LiCN in Pnma; DFT-r2SCAN; average QTAIM atomic volume of Li: 3.5 Å^3; average QTAIM atomic volume of C: 19.0 Å^3; average QTAIM atomic volume of N: 22.6 Å^3
ScHf4N5 in I4/m; DFT-r2SCAN; average QTAIM atomic volume of Sc: 8.8 Å^3; average QTAIM atomic volume of Hf: 11.1 Å^3; average QTAIM atomic volume of N: 12.4 Å^3
Sr2AlSnS5 in Cmc2_1, no. 36; DFT-r2SCAN; average QTAIM atomic volume of Sr: 18.7 Å^3; average QTAIM atomic volume of Al: 5.2 Å^3; average QTAIM atomic volume of Sn: 18.7 Å^3; average QTAIM atomic volume of S: 30.6 Å^3
Na2YScO4 in P2/m, no. 10; DFT-r2SCAN; average QTAIM atomic volume of Na: 8.2 Å^3; average QTAIM atomic volume of Y: 12.1 Å^3; average QTAIM atomic volume of Sc: 8.7 Å^3; average QTAIM atomic volume of O: 16.1 Å^3
Sc6P5S in C2/m; DFT-r2SCAN; average QTAIM atomic volume of Sc: 10.5 Å^3; average QTAIM atomic volume of P: 27.0 Å^3; average QTAIM atomic volume of S: 25.3 Å^3
Hf6MnGa2 in P-62m; DFT-r2SCAN; average QTAIM atomic volume of Hf: 17.8 Å^3; average QTAIM atomic volume of Mn: 21.1 Å^3; average QTAIM atomic volume of Ga: 23.6 Å^3
Na2Zn3F8 in C2/m, no. 12; DFT-r2SCAN; average QTAIM atomic volume of Na: 8.7 Å^3; average QTAIM atomic volume of Zn: 8.7 Å^3; average QTAIM atomic volume of F: 15.3 Å^3
Pd4Au3Sn2 in C2/m, no. 12; DFT-r2SCAN; average QTAIM atomic volume of Pd: 16.3 Å^3; average QTAIM atomic volume of Au: 18.5 Å^3; average QTAIM atomic volume of Sn: 16.0 Å^3
cubic ScF3; DFT-r2SCAN; average QTAIM atomic volume of Sc: 8.1 Å^3; average QTAIM atomic volume of F: 16.8 Å^3
ZnFeP2O7 in P-1, no. 2; r²SCAN+U; average QTAIM atomic volume of Zn: 9.1 Å^3; average QTAIM atomic volume of Fe: 10.8 Å^3; average QTAIM atomic volume of P: 2.7 Å^3; average QTAIM atomic volume of O: 13.8 Å^3
Lu2MoO6 in C2/c, no. 15; DFT-r2SCAN; average QTAIM atomic volume of Lu: 11.6 Å^3; average QTAIM atomic volume of Mo: 9.3 Å^3; average QTAIM atomic volume of O: 12.9 Å^3
EuMn2GeN in Cmcm; DFT-r2SCAN; average QTAIM atomic volume of Eu: 17.6 Å^3; average QTAIM atomic volume of Mn: 13.0 Å^3; average QTAIM atomic volume of Ge: 21.9 Å^3; average QTAIM atomic volume of N: 14.1 Å^3
ScHf2Rh4Zn in R-3m, no. 166; DFT-r2SCAN; average QTAIM atomic volume of Sc: 9.5 Å^3; average QTAIM atomic volume of Hf: 12.8 Å^3; average QTAIM atomic volume of Rh: 20.1 Å^3; average QTAIM atomic volume of Zn: 12.6 Å^3
SrMgBiF in P4/nmm, no. 129; r²SCAN+rVV10; average QTAIM atomic volume of Sr: 18.9 Å^3; average QTAIM atomic volume of Mg: 7.5 Å^3; average QTAIM atomic volume of Bi: 54.6 Å^3; average QTAIM atomic volume of F: 14.9 Å^3
MgRuAs in Pnma, no. 62; DFT-r2SCAN; average QTAIM atomic volume of Mg: 5.9 Å^3; average QTAIM atomic volume of Ru: 21.0 Å^3; average QTAIM atomic volume of As: 21.4 Å^3
VO2 in Imm2, no. 44; r²SCAN+U; average QTAIM atomic volume of V: 7.1 Å^3; average QTAIM atomic volume of O: 13.0 Å^3
Sc5Ru4Ir in P4/mmm, no. 123; DFT-r2SCAN; average QTAIM atomic volume of Sc: 9.9 Å^3; average QTAIM atomic volume of Ru: 22.5 Å^3; average QTAIM atomic volume of Ir: 23.9 Å^3
Mg2ZnS3 in Cc, no. 9; DFT-r2SCAN; average QTAIM atomic volume of Mg: 6.3 Å^3; average QTAIM atomic volume of Zn: 13.5 Å^3; average QTAIM atomic volume of S: 34.5 Å^3
Zr2ON2 in Cc; DFT-r2SCAN; average QTAIM atomic volume of Zr: 10.9 Å^3; average QTAIM atomic volume of O: 13.4 Å^3; average QTAIM atomic volume of N: 14.6 Å^3
KYMgTe3 in Cmcm; r²SCAN+rVV10; average QTAIM atomic volume of K: 23.0 Å^3; average QTAIM atomic volume of Y: 16.6 Å^3; average QTAIM atomic volume of Mg: 6.9 Å^3; average QTAIM atomic volume of Te: 52.3 Å^3
MnV4S8 in C2/m, no. 12; DFT-r2SCAN; average QTAIM atomic volume of Mn: 10.9 Å^3; average QTAIM atomic volume of V: 9.0 Å^3; average QTAIM atomic volume of S: 23.1 Å^3
Y4AgGa3 in P4/mmm, no. 123; DFT-r2SCAN; average QTAIM atomic volume of Y: 17.2 Å^3; average QTAIM atomic volume of Ag: 28.2 Å^3; average QTAIM atomic volume of Ga: 29.2 Å^3
CaPaCl6 in C2/m, no. 12; r²SCAN+rVV10; average QTAIM atomic volume of Ca: 13.3 Å^3; average QTAIM atomic volume of Pa: 19.6 Å^3; average QTAIM atomic volume of Cl: 33.6 Å^3
Mn3Ti3Sb2O16 in P1, no. 1; r²SCAN+U; average QTAIM atomic volume of Mn: 7.6 Å^3; average QTAIM atomic volume of Ti: 6.9 Å^3; average QTAIM atomic volume of Sb: 9.1 Å^3; average QTAIM atomic volume of O: 13.7 Å^3
Mg2Ga in P-62c, no. 190; DFT-r2SCAN; average QTAIM atomic volume of Mg: 7.7 Å^3; average QTAIM atomic volume of Ga: 43.6 Å^3
Rb3AuHCl in P2_1/m, no. 11; r²SCAN+rVV10; average QTAIM atomic volume of Rb: 29.7 Å^3; average QTAIM atomic volume of Au: 51.2 Å^3; average QTAIM atomic volume of H: 21.9 Å^3; average QTAIM atomic volume of Cl: 40.0 Å^3
Ba2Ca2Ni3C5 in C2/m, no. 12; DFT-r2SCAN; average QTAIM atomic volume of Ba: 26.5 Å^3; average QTAIM atomic volume of Ca: 14.3 Å^3; average QTAIM atomic volume of Ni: 19.1 Å^3; average QTAIM atomic volume of C: 15.3 Å^3
NbRh6Zn5 in Cmmm, no. 65; DFT-r2SCAN; average QTAIM atomic volume of Nb: 11.8 Å^3; average QTAIM atomic volume of Rh: 16.5 Å^3; average QTAIM atomic volume of Zn: 10.7 Å^3
La4YSn3 in I4/mcm, no. 140; DFT-r2SCAN; average QTAIM atomic volume of La: 27.2 Å^3; average QTAIM atomic volume of Y: 21.8 Å^3; average QTAIM atomic volume of Sn: 41.6 Å^3
FeCu6Zn5 in Cmmm; DFT-r2SCAN; average QTAIM atomic volume of Fe: 11.8 Å^3; average QTAIM atomic volume of Cu: 12.7 Å^3; average QTAIM atomic volume of Zn: 12.2 Å^3
KNbOBr4 in C2, no. 5; r²SCAN+rVV10; average QTAIM atomic volume of K: 20.6 Å^3; average QTAIM atomic volume of Nb: 11.3 Å^3; average QTAIM atomic volume of O: 15.1 Å^3; average QTAIM atomic volume of Br: 35.7 Å^3
Li2CuW2O8 in P-1, no. 2; r²SCAN+U; average QTAIM atomic volume of Li: 3.0 Å^3; average QTAIM atomic volume of Cu: 9.3 Å^3; average QTAIM atomic volume of W: 8.9 Å^3; average QTAIM atomic volume of O: 13.2 Å^3